DFT results

compound, space group, case, functional, remark, result, measured
Ni2GaAlSi, "P3m1, #156", -, r2SCAN, -, bulk modulus 163 GPa, -
Ca3Ni3Bi4, "I-43d, #220", -, r2SCAN+rVV10, -, net moment 0.0 μB/atom, -
Pb2TiO6, Pbcn, -, r2SCAN+rVV10, -, volume 12 Å³/atom, -
Ba2MgH6, R-3m, -, r2SCAN+rVV10, -, net moment 0.0 μB/atom, -
Ba6Bi2Mg2Te5, "R-3m, #166", -, r2SCAN+rVV10, -, energy of formation -1.7 eV/atom, -
Mg7Zn8Os(CO3)16, "R-3, #148", -, r2SCAN, -, shear modulus 64 GPa; Young's modulus 166 GPa, -
Tl3Cu7Mg16Al6Se32, "P-42m, #111", -, r2SCANh, -, computed band gap 1.6 eV, -
AlCrF6, "R-3, #148", -, r2SCAN, -, largest atomic moment 2.40 μB; magnetisation 0.39 T; lead of parallel spins over the best other order 1 meV per magnetic atom, -
NaCl-type LaSb, -, -, r2SCAN+rVV10, -, net moment 0.0 μB/atom, -
NaLi2In4Rh5F30, "P-3, #147", -, r2SCAN, -, energy of formation -2.4 eV/atom, -
Y2Se3(010) surface, "Fddd, #70", -, the study of adsorption in HSE06+D4 (starting from r2SCAN's structures), -, adsorption energy of O by HSE06+D4 1.02 eV; adsorption energy of S by HSE06+D4 -0.35 eV; adsorption energy of O less that of S by HSE06+D4 1.37 eV, -
LiScNbAl, F-43m, (110) surface, r2SCAN, -, surface energy 1.5 J/m2, -
Se4S, "P3221, #154", -, r2SCAN, -, bulk modulus 13 GPa, -
C4S6, "P21/c, #14", boron substituting for carbon, "the study of a defect (r2SCAN+rVV10, against HSE06's band edges)", -, "defect's formation energy in mid-gap, under the growth that favours it -0.39 eV", -
Ag2AlBSe4, I-4, (110) surface, the study of adsorption in HSE06+D4 (starting from r2SCAN's structures), -, adsorption energy of CO by HSE06+D4 -1.37 eV, -
Ge16O, "Cm, #8", treated as non-magnetic, r2SCAN, -, density 5.18 g/cm³; cohesive energy 3.90 eV/atom, -
PtSnSbS4Cl3, "P-1, #2", gallium substituting for tin, "the study of a defect (r2SCAN+rVV10, against HSE06's band edges, with one trapped carrier's self-interaction removed)", -, "defect's formation energy in mid-gap, under the growth that favours it 0.71 eV", -
Cs17Pr18AuS36, "Amm2, #38", -, HSEsol, -, density 4.58 g/cm³; energy above competing phases 21 meV/atom, -
KCoO2, "P63/mmc, #194", -, r2SCAN+U, -, density 4.91 g/cm³; energy above competing phases 73 meV/atom, "KCoO2 (tetragonal, P4/nmm): density 3.65 g/cm³ (powder, directly measured, not X-ray density)"
Mg2Nb2O7(110) surface, "C2/m, #12", -, r2SCAN, -, surface energy 1.0 J/m2, -
RbMgAs, P4/nmm, -, r2SCAN+rVV10, -, shear modulus 18 GPa; Young's modulus 45 GPa, -
Ni7Pd5, "C2/m, #12", -, r2SCAN, -, density 10.32 g/cm³; energy above competing phases 68 meV/atom; cohesive energy 4.37 eV/atom; states at Fermi level 0.92 per eV per atom, -
Zr6RuO(201) surface, "P-1, #2", -, r2SCAN, -, work function 4.0 eV, -
V6WRu, I4/mmm, -, r2SCAN, -, bulk modulus 230 GPa, -
Zr6Mo12O47Te, "Cm, #8", -, r2SCAN+rVV10, -, net moment 0.0 μB/atom, -
BaSrSmGaS5, "Ima2, #46", -, r2SCAN, -, energy of formation -2.0 eV/atom, -
BaLaScOsSiO3, P4/nmm, -, r2SCAN, -, surface energy of the lowest termination of the easiest face 0.54 J/m²; work function of the lowest termination of the easiest face 1.95 eV, -
Pr3AsO6, "Pc, #7", treated as non-magnetic, r2SCAN, -, density 6.16 g/cm³, -
Sr2MgFeSi4O12, "I4, #79", -, r2SCAN, -, energy of formation -2.9 eV/atom, -
Er10ZrCoNi7Bi11, P1, -, HSE06, 4f levels left out, computed band gap 0.0 eV, -
Nb2O5, "C2, #5", -, "the study of doping limits (r2SCAN, against HSE06's band edges)", -, p-type doping limit above the valence-band top 1.91 eV; n-type doping limit below the conduction-band bottom -0.55 eV, -
Ag2Mg7SnTe10, P2, (110) surface, r2SCAN+rVV10, -, surface energy 0.5 J/m2, -